Computed values

Calculations on monoclinic CuAlW2O8 (C2/c) with DFT-r2SCAN yield a max. Γ phonon freq. (computed cell) of 897.8 cm^-1.